DFT results

When the complex formed by nitrogen replacing oxygen and silicon replacing gallium (N_O–Si_Ga) in IGZO (P2/m) (Ga and Zn ordered in rows, charge +1, spin 1/2, on the O site with 2 Ga and 2 Zn at a mean 2.03 Å, about C1 symmetry, nucleus: O with 1 Si at 1.69 Å and 3 In at 2.27 to 2.32 Å, 2.6 Å from the atom with the most spin) is calculated with HSE, the Fermi contact hyperfine coupling a_iso of ¹⁷O is -9.89 MHz, the ¹⁷O dipolar hyperfine coupling T (A∥ = a_iso + 2T) is -7.18 MHz, the C_Q(¹⁷O) is -2.39 MHz, the EFG asymmetry parameter η is 0.30, the Voronoi spin population of the atom is 0.039 electrons and the s-projected spin magnetization within the atom's PAW sphere is 0.001 electrons.